Simulation summary

- reaction TeBr$_{3}$(g) + e⁻ → TeBr$_{2}$⁻(g) + Br(g): B2GP-PLYP-D3(BJ)//ωB97X-D3(BJ) (remark: not checked against measurements) thermodynamic energy threshold E$_{thr}$ at 0 K -1.60 eV
- the gas-phase dissociative electron attachment e⁻ + SiF2(NEt2) → SiF(NEt2) + F⁻: CCSD(T)//ωB97X-D3(BJ) (remark: not checked against measurements) thermodynamic energy threshold E$_{thr}$ at 0 K 1.13 eV
- gas-phase dissociative electron attachment e⁻ + AlH(OMe)2 → Al(OMe)2⁻ + H: ωB97M-V//ωB97X-D3(BJ) (remark: not checked against measurements) thermodynamic energy threshold E$_{thr}$ at 0 K 2.16 eV
- the gas-phase dissociative electron attachment e⁻ + Al(OiPr)3 → Al(OiPr)2⁻ + OiPr: r2SCAN-D4//ωB97X-D3(BJ) (remark: not checked against measurements) thermodynamic energy threshold E$_{thr}$ at 0 K 3.32 eV